[PBEsol ΔSCF on HSE06 geometries] SiO2 on Si(001) under 1.5% biaxial compression, Si atom (bonded to 4 O at 1.61 to 1.62 Å; bonded to the added O; 3.4 Å into the amorphous SiO2 from the interface) at interstitial O (charge -1; spin moment 1 μB; 4.1 Å into the amorphous SiO2 from the interface) in a stack (remark: atoms' shifts narrowly missed their lab check; one small model of the interface; includes a wider rearrangement of the stack; atoms move off their sites; a lower structure may be missing; the frozen core made Si's shifts 12% too large in test molecules; includes this model's interface dipole; not converged with the cell's size): initial-state part of ΔEB(Si 2p) w.r.t. the mean EB of interior sites in the Si with the defect absent = 1.12 eV